Within DFT (r2SCAN), a neutral indium-on-hafnium antisite (In_Hf) (site 2 of 2) in InHf₂Te₄ [#10] (28-atom cell) is found to have an avg. 1NN radial relaxation around the defect (+ outward, − inward) of 0.099 angstrom and a maximum atomic displacement in the host lattice of 0.136 angstrom.